Computed values

Compound; Case; Functional; Remark; Solution energy (taking up bixbyite Sm2O3 and giving off monoclinic ZrO2) [eV per Sm]
unsupported 6-cation-layer (001) slab cleaved from ferroelectric o-ZrO2 (Pca21); bulk P ∥ c, 1×2 cell, 2 × [OH⁻(ads) on the +P face, H⁺(ads) on the −P face] + 2 Sm_Zr + 1 V_O per 53 Å² cell, central layers doped; LDA on r2SCAN+rVV10 geometries; "not checked against measurements; the doped film is only metastable; includes a rearrangement of a face"; -0.171